Simulation summary

PBEsol on HSE06 bands with spin–orbit coupling run on CsGaAsH in P3m1 finished: spherically averaged electron mobility μn (300 K) = 850.4 cm2/V·s, μn (⊥ c, T = 300 K) = 1165 cm2/V·s, mobility of electrons parallel to the c axis at room temperature = 220.1 cm2/V·s